First-principles data

[PBEsol] ordered AlP0.25As0.5Sb0.25 in I-42m, No. 121, +3% uniaxial deformation along [100], cell otherwise fixed (remark: without LO-TO splitting): highest-frequency Γ mode without LO–TO splitting = 389 1/cm
[LDA] AuO2Rh in R-3m, No. 166 (remark: without LO-TO splitting): highest-frequency Γ mode without LO–TO splitting = 644 1/cm
[vdW-DF3-opt1] Pd7Cu in Fm-3m (remark: without LO-TO splitting): highest-frequency Γ mode without LO–TO splitting = 250 1/cm
[PET-OMat-S (machine-learned potential)] Be3CdTe6Zn2 in P3m1, No. 156 (remark: without LO-TO splitting): highest-frequency Γ mode without LO–TO splitting = 472 1/cm
[r²SCAN] AcCsSeTe in R3m, No. 160 (remark: without LO-TO splitting): highest-frequency Γ mode without LO–TO splitting = 130 1/cm
[HSEsol] BaMgAl in I4/mmm (remark: without LO-TO splitting): highest-frequency Γ mode without LO–TO splitting = 295 1/cm
[PBEsol] Ge3PtY in I4mm, No. 107 (remark: without LO-TO splitting): highest-frequency Γ mode without LO–TO splitting = 259 1/cm
[PBEsol] ordered Hf0.5Zr0.5Zn in P4mm, No. 99 (remark: without LO-TO splitting): highest-frequency Γ mode without LO–TO splitting = 190 1/cm
[r²SCAN+D3(BJ)] Al2Te3 (dialuminum tritelluride) in Cc, No. 9 (remark: without LO-TO splitting): highest-frequency Γ mode without LO–TO splitting = 363 1/cm
[PBEsol] ordered Ba0.5Sr0.5SeO4 in R-3, No. 148 (remark: without LO-TO splitting): highest-frequency Γ mode without LO–TO splitting = 870 1/cm
[r²SCAN+D3(BJ)] SeTeW in Pm, No. 6 (remark: without LO-TO splitting): highest-frequency Γ mode without LO–TO splitting = 283 1/cm
[HSE06] zinc blende cobalt mononitride, under an applied pressure of 9 GPa (remark: without LO-TO splitting): highest-frequency Γ mode without LO–TO splitting = 704 1/cm